Formula	Symmetry	System	Theory	Energy relative to the unstrained structure [meV per atom]	Average in-plane stress (tensile positive) [GPa]
FeCo6Pt7	P4/mmm	-1.5% biaxial strain in the (001) plane	EAM (force field)	3.151	-2.688